Simulation summary

With PBE, we obtain for S1 Se1 Zn2 in P-4m2, no. 115 a mean clamped-ion dielectric constant of 6.608 and an isotropically averaged refractive index n(λ → ∞) of 2.571.
Calculations on Mg3 O7 Ti2 in Cmc21, no. 36 with r2SCAN yield a cell length a of 17.73 Å, a unit-cell edge length b of 5.130 Å and a lattice parameter c of 5.310 Å.